DFT results

Calculations on CdMgSe4Zn2 (Cm) with LDA yield an electron band mass of 0.08 m_0.
With GGA-PBEsol, we obtain for a neutral vacancy on the Zn sublattice (VZn) in YZn4Zr (F-43m) (24 atoms/cell) a D(E) averaged from about 0.4 eV below to about 0.4 eV above EF of 0.945 states/eV per atom.
With PET-OMat-S (machine-learned potential), we obtain for Ga2STe2 (Cm) a bulk modulus of 21 GPa.
Calculations on GeLaSeY (R3m) with HSE yield a D(E) averaged from about 0.4 eV below to about 0.4 eV above EF of 0.187 states/eV per atom.